First-principles data

Calculations on the reaction Si-O-H* + Zr(NMe2)4 → Si-O-Zr(NMe2)3* + HNMe2 (next cycle's ligand exchange; following O-H* + SiCl4 → O-SiCl3* + HCl and then O-SiCl3* + H2O → O-SiCl2(OH)* + HCl and then O-SiCl2(OH)* + H2O → O-SiCl(OH)2* + HCl and then O-SiCl(OH)2* + H2O → O-Si(OH)3* + HCl; the grafted Si is bonded to one O of the surface) on α-cristobalite SiO2(101) with a single-silanol density of 4.9 nm⁻² (computational cell spanning 1.63 nm^2) with HSE06-D3(BJ)//r2SCAN+rVV10 (remark: not checked against measurements) yield an initial-state adsorption energy ΔE_ads (negative if energetically favourable) of -1.52 eV, an overall reaction energy ΔE (isolated reactants → isolated products) of -1.44 eV, an E(separated products) − E(separated reactants) at the best site found of -1.71 eV, an energy change on going from infinitely separated reactants to surface-bound products, before any desorb of -2.08 eV and a desorption energy of the gas-phase product of 0.64 eV.

With ωB97M-V//r2SCAN+rVV10, we obtain for the ligand transfer F* + AlCl3 → Cl* + AlFCl2, which hands Cl to a top Hf atom (originally bonded to 6 F) on HfF4(100) slab (in-plane supercell area: 1.52 nm2) (remark: not checked against measurements) an initial-state adsorption energy E_ads (negative values indicate binding) of -1.79 eV, an overall reaction energy, separated reactants to separated products of 0.00 eV, an E(adsorbed products) − E(separated reactants) of -2.00 eV and a product desorption energy of 1.99 eV.

With r2SCAN+rVV10, we obtain for the reaction TiCl4 → TiCl3* + Cl* (dissociative adsorption) on bare GaAs(110) (1.35 nm² cell) (remark: not checked against measurements) a binding energy before reaction (negative if bound) of -0.94 eV and a reaction energy relative to the separated reactants of -1.05 eV.

Calculations on the etch step *In + *AsH2 + HF(g) → *In-F + AsH3(g) (HF turning AsH2 into AsH3; once the site has reacted with 2 HF) on InAs(110) (clean surface) (lateral cell size: 1.57 nm²) with rev-vdW-DF2//r2SCAN+rVV10 (remark: not checked against measurements) yield a binding energy of the reactant to the surface (negative if bound) of -0.59 eV, an overall reaction energy (isolated reactants to isolated products) of 0.45 eV, a ΔE_r for the most favorable site identified (isolated reactants → isolated products) of 0.33 eV, a final-state energy relative to the separated reactants (products still adsorbed) of -0.33 eV and a desorption energy of the gas-phase product of 0.78 eV.

Calculations on the reaction AsH2C(CH3)3(g) → AsHC(CH3)3* + H* (dissociative adsorption; AsHC(CH3)3 goes to the Ga atom and H to the P atom) at two bonded surface atoms (bare Ga and bare P) on clean GaP(110) (1.25 nm² cell) with rev-vdW-DF2//r2SCAN+rVV10 (remark: not checked against measurements) yield an initial-state adsorption energy ΔE_ads (negative if energetically favourable) of -0.92 eV and a reaction energy relative to the separated reactants of -1.01 eV.

With ωB97M-V//r2SCAN+rVV10 with a CCSD(T) cluster correction, we obtain for the reaction H(g) + H* → H2(g) (abstraction by a radical) at a surface C atom on H-covered diamond (110) surface (1.07 nm² simulation cell) (remark: not checked against measurements) a binding energy before reaction (negative if bound) of 0.06 eV, a reaction energy ΔE, separated reactants → separated products of -0.24 eV, a reaction energy excluding product desorption (separated reactants to adsorbed products) of -0.33 eV and a desorption energy of the gaseous product of 0.10 eV.

With HSE06-D3(BJ)//r2SCAN+rVV10, we obtain for the etch step (*N)SiF3 + H2O(g) → *NH + SiF3(OH)(g) (H2O breaking the last Si-N back bond; once the site has reacted with 2 HF) on amorphous Si3N4 slab bearing 4.3 NH2 and 4.3 NH per square nanometer of surface (scission of the 1.68 Å bond at the Si with starting bonds Si-F 1.57, 1.58, 1.59 Å and Si-N 1.68 Å, in-plane cell area 1.16 nm²) (remark: not checked against measurements; one patch of a glass that a learned potential made; one site of one small amorphous model; the reference surface relaxed to a lower form; the surface is metastable, as it has a lower form) a binding energy of the reactant to the surface (negative if bound) of -0.62 eV.

With ωB97M-V//r2SCAN+rVV10, we obtain for the reaction AlMe3 → AlMe2* + Me* (dissociative adsorption) on bare MgO film surface, (100) orientation (1.41 nm² simulation cell) (remark: not checked against measurements) a binding energy before reaction (negative if bound) of -2.01 eV and a reaction energy relative to the separated reactants of 0.05 eV.

Calculations on the etch step (*Ge)(*GeH)2Ge• + CCl4(g) → (*Ge)(*GeH)2GeCl + CCl3(g) (the dangling bond taking Cl from CCl4) on H-Ge(110) surface with each top Ge atom singly terminated (lateral cell size: 1.36 nm²) with HSE06-D3(BJ)//r2SCAN+rVV10 with a ωB97M-V cluster correction (remark: not checked against measurements) yield a binding energy of the reactant to the surface (negative if bound) of -0.32 eV, an overall reaction energy (isolated reactants to isolated products) of -0.88 eV, a final-state energy relative to the separated reactants (products still adsorbed) of -1.17 eV and a desorption energy of the gas-phase product of 0.29 eV.

Calculations on the reaction NH3 → NH2* + H* (dissociative adsorption) on bare wurtzite ZnO(10-10) (1.34 nm² cell) with r2SCAN+rVV10 (remark: not checked against measurements) yield an initial-state adsorption energy ΔE_ads (negative if energetically favourable) of -1.48 eV, a reaction energy relative to the separated reactants of -0.65 eV and a reaction energy from separated reactants to product at the most stable site found of -1.28 eV.

Calculations on the reaction O-SiH2(NEt2)* + H2O → O-SiH2(OH)* + HNEt2 (co-reactant's ligand exchange; following O-H* + SiH2(NEt2)2 → O-SiH2(NEt2)* + HNEt2; the grafted Si is bonded to one O of the surface) on hydroxylated monoclinic HfO2(-111), with 2.3 terminal OH and 2.3 bridging OH per nm² (1.31 nm² cell) with HSE06-D3(BJ)//r2SCAN+rVV10 (remark: not checked against measurements) yield a binding energy before reaction (negative if bound) of -1.36 eV, a reaction energy ΔE, separated reactants → separated products of -0.33 eV and an energy of the separated products relative to the separated reactants, at the best site found of -0.62 eV.

Calculations on the reaction CCTBA → CO* + C11H10Co2O5* (dissociative adsorption) on Co(0001) clean surface (0.84 nm² simulation cell) with r2SCAN+rVV10 (remark: not checked against measurements) yield a binding energy before reaction (negative if bound) of -2.86 eV, a reaction energy relative to the separated reactants of -2.94 eV and a reaction energy ΔE, separated reactants → product, at the most favorable site found of -4.73 eV.